{"compound": "LiBa2AgAs2", "space_group": "P-6m2", "method": "r2SCAN+rVV10", "m_e* [mₑ]": 0.42}
{"compound": "RbHI2", "space_group": "C2/m", "method": "r2SCAN+rVV10", "E_f [eV per atom]": -0.83}
{"compound": "BaAgBr3", "space_group": "Cmcm", "method": "a symmetry test for piezoelectricity", "unsigned longitudinal piezoelectric modulus d in the c direction [pC/N]": 0.0, "max. k_t² [%]": 0.0, "maximum longitudinal piezoelectric strain coefficient [pC/N]": 0.0, "maximum longitudinal piezoelectric constant e_33 [C/m2]": 0.00, "g_33,max [mV m/N]": 0, "hydrostatic charge constant (d_h) [pC/N]": 0.0}
{"compound": "NaBaP", "space_group": "P-62m", "method": "r2SCAN+rVV10", "E_f [eV per atom]": -0.99}
{"compound": "K2PbGeH6", "space_group": "Pm", "method": "G0W0@r2SCAN (with r2SCAN's spin-orbit coupling added)", "calculated minimum direct band gap (G0W0+SOC) [eV]": 3.97, "calculated offset of the smallest direct gap above the band gap in G0W0 with SOC [eV]": 0.02}
{"compound": "CsNaHfF6", "space_group": "F-43m", "method": "r2SCAN, of the electrons alone, at long wavelengths", "birefringence magnitude": 0.000, "refraction index": 1.420}
{"compound": "ReTc5Sn2As12", "space_group": "Fmm2", "method": "r2SCAN+rVV10", "remark": "without LO-TO splitting", "top zone-centre optical mode [1/cm]": 320}
{"compound": "K2Mo3As3", "space_group": "P-6m2", "method": "a learned potential, Reuss's bound at 300 K, on a structure that the potential relaxed and DFT didn't", "Reuss bulk modulus at room temperature from a machine-learning interatomic potential [GPa]": 34.3}
{"compound": "MgZrNi2Bi2", "space_group": "I-42d", "system": "temperature: 300", "method": "a constant relaxation time in r2SCAN with spin-orbit coupling", "thermopower of the undoped material at room temperature [μV K⁻¹]": 129}
{"compound": "Cs2AgCl", "space_group": "P4/mmm", "method": "r²SCAN", "calculated energy gap [eV]": 0.98}
{"compound": "LuTiO3", "space_group": "Pnma", "method": "r2SCAN+U", "theoretical density [g/cm^3]": 7.97, "decomposition energy (negative if stable) [meV per atom]": -10}
{"compound": "LiRhPd2Bi2", "space_group": "P-3m1", "method": "GGA-PBE", "theoretical density [g/cm^3]": 10.86, "decomposition energy (negative if stable) [meV per atom]": 87, "E_coh per atom [eV per atom]": 3.56, "N(E_F) [per eV per atom]": 0.53}
{"compound": "Nb3Re3Si2B", "space_group": "Fmmm", "method": "r²SCAN", "E_f [eV per atom]": -0.38}
{"compound": "Tc4O11F6", "space_group": "P-1", "method": "HSE06", "calculated energy gap [eV]": 3.08}
{"compound": "β-tellurium(I) iodide", "space_group": "C2/m", "observed": "density 5.56 g/cm³ (β, single crystal)", "method": "optB86b-vdW", "theoretical density [g/cm^3]": 5.53, "decomposition energy (negative if stable) [meV per atom]": -1}
{"compound": "CsPaF6", "space_group": "R-3", "method": "HSE06", "calculated energy gap [eV]": 6.66}